PBEsol predicts that the band of the bend of OH bonded to Si (mixed with the Si-O stretch of OH bonded to Si; umbrella of SiH3 bonded to O; the 2nd highest in wavenumber of 3 such; one mode per cell) at the reacting site after the step O-H* + SiH3(NiPr2) → O-SiH3* + HNiPr2 on amorphous SiO2 with 4.1 OH per nm² (1.5 nm² cell) (remark: not checked against measurements; one small patch, and a learned potential made the glass; the product may have lower forms; rough, from few k-points) has an IR intensity per cell summed over both in-plane directions of 75 km/mol.
rev-vdW-DF2 predicts that the band of the symmetric Hf-N stretch of N bonded to two C and Hf (mixed with the rock of CH3 bonded to N; one mode per cell) at the reacting site after the step Ge-H* + Hf(NMe2)4 → Ge-Hf(NMe2)3* + HNMe2 on H-passivated Ge(100)-2×1 surface made up of H–Ge–Ge–H dimers (1.3 nm² surface cell) (remark: not checked against measurements; the product may have lower forms) has an out-of-plane IR intensity per cell of 1.6 km/mol.